## K2Ga3 (No. 139)
r2SCAN meta-GGA results
incompressibility: 27 GPa

## GdCr2Si2 (I4/mmm)
r2SCAN meta-GGA results
incompressibility: 98 GPa

## Ta4NbAs2P3 (No. 194)
r2SCAN meta-GGA results
incompressibility: 196 GPa

## ZrSe (No. 194)
r2SCAN meta-GGA results
incompressibility: 125 GPa